| Formula | System | Method | Remark | Result |
|---|---|---|---|---|
| amorphous phase of In-Ga-Zn-O with 1:3:2 cation stoichiometry | O atom (bonded to 2 Ga and 1 Zn; 2.63 Å from the defect) at interstitial H (charge -1; as H on metal; nearest metals Zn at 1.8 Å, In at 2.0 Å, Zn at 2.6 Å, Ga at 2.8 Å and Ga at 2.9 Å) | r2SCAN meta-GGA | not checked against measurements; a learned potential made the glass; usually not the lowest form at this charge; without the cell's charged background, about 0.2 eV higher per unit of positive charge; with the core hole its sign may differ | ΔEB(O 1s, initial state) with respect to the pristine-film O average 0.22 eV; change in the atom's initial-state O 1s binding energy on introducing the defect -0.21 eV |
| amorphous Ga2O3 | O atom (neighbours Ga at 1.86 Å (which has 4 O), Ga at 1.86 Å (4 O), Ga at 1.93 Å (4 O)), no defects, quench #6 | r2SCAN meta-GGA | not checked against measurements; a learned potential made the glass | ΔEB(O 1s, initial state) with respect to the pristine-film O average 0.57 eV |
| amorphous phase of In-Ga-Zn-O with 1:1:4 cation stoichiometry | O atom (bonded to 1 In, 1 Ga and 1 Zn; 3.37 Å from the defect) at an O vacancy (charge +2; the missing O was bonded to 4 Zn; nearest metals Zn at 1.9 Å, Zn at 2.0 Å, Zn at 2.2 Å, Zn at 2.5 Å and Zn at 3.4 Å) | r2SCAN meta-GGA | not checked against measurements; a learned potential made the glass; includes a lasting rearrangement of the glass; without the cell's charged background, about 0.2 eV higher per unit of positive charge; with the core hole its sign may differ | ΔEB(O 1s, initial state) with respect to the pristine-film O average 0.47 eV; change in the atom's initial-state O 1s binding energy on introducing the defect 0.59 eV |
| amorphous In-Zn mixed oxide with a molar In-to-Zn ratio of 1:1 | O atom (bonded to 1 In and 2 Zn; 2.63 Å from the defect) at an O vacancy with one H 2.2 Å away (charge -1; as H on metal; the missing O was bonded to 2 In and 1 Zn; the metals nearest to the vacant site are In at 1.6 Å, In at 1.8 Å, Zn at 2.3 Å, In at 3.2 Å and In at 3.3 Å) | r2SCAN meta-GGA | not checked against measurements; a learned potential made the glass; the structure isn't a minimum in HSE06; it may ionize in a larger cell; metals trap two of the electrons, and in HSE06 such forms are almost never as stable as charge +1; without the cell's charged background, about 0.2 eV higher per unit of positive charge; with the core hole its sign may differ | ΔEB(O 1s, initial state) with respect to the pristine-film O average -0.57 eV; change in the atom's initial-state O 1s binding energy on introducing the defect -0.22 eV |
| amorphous phase of In-Ga-Zn-O with 2:1:3 cation stoichiometry | O atom (bonded to 1 In, 1 Ga and 2 Zn; 3.54 Å from the defect) at interstitial H (charge -1; as H on metal; nearest metals Zn at 1.6 Å, Zn at 1.7 Å, Ga at 2.5 Å, Zn at 2.5 Å and Ga at 3.0 Å) | r2SCAN meta-GGA | not checked against measurements; a learned potential made the glass; usually not the lowest form at this charge; without the cell's charged background, about 0.2 eV higher per unit of positive charge; with the core hole its sign may differ | ΔEB(O 1s, initial state) with respect to the pristine-film O average 0.40 eV; change in the atom's initial-state O 1s binding energy on introducing the defect -0.05 eV |
| amorphous Ga-Zn mixed oxide with a molar Ga-to-Zn ratio of 1:1 | O atom (bonded to 3 Ga; 2.60 Å from the defect) at an O vacancy (charge +2; the missing O was bonded to 2 Ga and 1 Zn; nearest metals Zn at 2.1 Å, Ga at 2.1 Å, Ga at 2.5 Å, Ga at 3.1 Å and Ga at 3.7 Å) | r2SCAN meta-GGA | not checked against measurements; a learned potential made the glass; includes a lasting rearrangement of the glass; without the cell's charged background, about 0.2 eV higher per unit of positive charge; with the core hole its sign may differ | ΔEB(O 1s, initial state) with respect to the pristine-film O average 0.82 eV; change in the atom's initial-state O 1s binding energy on introducing the defect 0.25 eV |
| amorphous In-Ga-Zn oxide (In:Ga:Zn = 3:1:2) | O atom (bonded to 2 In, 1 Ga and 1 Zn; to 1 In, 2 Ga and 1 Zn without the defect; 1.47 Å from the defect) at an O vacancy (charge +2; the missing O was bonded to 2 In, 1 Ga and 1 Zn; nearest metals In at 1.9 Å, Ga at 2.0 Å, In at 2.6 Å, In at 2.9 Å and Zn at 3.2 Å) | r2SCAN meta-GGA | not checked against measurements; a learned potential made the glass; includes a lasting rearrangement of the glass; without the cell's charged background, about 0.2 eV higher per unit of positive charge; with the core hole its sign may differ | ΔEB(O 1s, initial state) with respect to the pristine-film O average 0.76 eV; change in the atom's initial-state O 1s binding energy on introducing the defect 0.43 eV |
| amorphous phase of In-Ga-Zn-O with 2:1:1 cation stoichiometry | O atom (neighbours Ga at 1.85 Å (which has 4 O), Ga at 1.95 Å (4 O), In at 2.19 Å (6 O), Zn at 2.29 Å (4 O)), no defects, quench #8 | r2SCAN meta-GGA | not checked against measurements; a learned potential made the glass | ΔEB(O 1s, initial state) with respect to the pristine-film O average 0.96 eV |